Simulation summary

crystal, symmetry, theory, energy separation between spin-up and spin-down conduction band minima from one-shot GW on HSE06 with spin-orbit interaction [eV], Eg (HSE06+G0W0+SOC) [eV], "energy of the lowest unoccupied d state above the CBM (G0W0 on HSE06, with SOC) [eV]"
Mg3FeO4, C2/m, spin-polarised G0W0@HSE06 (with r2SCAN+U's spin-orbit coupling added), 0.00, 3.81, 0.23